Calculated properties

PBEsol gives rock-salt hafnium carbide a crystallographic density D_x of 12.96 g/cm³, a mean NN distance of 2.303 Å, a cell parameter a of 4.605 Å and an average distance from the Hf site to its 6 nearest neighbors of 2.303 Å. In experiments on it, the density is 12.6 g/cm³ (298 K) and a = 4.648 Å (B1). PBEsol predicts that NaVS₃ (space group No. 161) has a crystallographic density D_x of 2.984 g/cm³, a mean NN distance of 2.273 Å, a cell parameter a of 6.469 Å, a c lattice constant of 15.67 Å and an average distance from the V site to its 6 nearest neighbors of 2.363 Å. PBEsol gives CdZnSeTe (space group R3m) a crystallographic density D_x of 5.687 g/cm³, a mean NN distance of 2.537 Å, a cell parameter a of 4.300 Å, a c lattice constant of 21.02 Å and an average distance from the Cd site to its 4 nearest neighbors of 2.681 Å. PBEsol gives ZnSc₂GeO₆ (space group No. 87) a crystallographic density D_x of 5.189 g/cm³, a mean NN distance of 1.920 Å, a cell parameter a of 5.327 Å, a c lattice constant of 7.305 Å and an average distance from the Sc site to its 4 nearest neighbors of 2.194 Å.